| Formula | Space group | Method | E_f [eV/atom] |
|---|---|---|---|
| Ti4TaP5 | R-3m | r2SCAN meta-GGA | -1.19 |
| PbTaS2 (lead tantalum sulfide) | P63/mmc | r²SCAN+rVV10 | -1.02 |
| TlAcTe2 (thallium actinium telluride) | R-3m | optB88-vdW | -1.18 |
| NaLiAl2S4 | Pc | r²SCANh | -1.46 |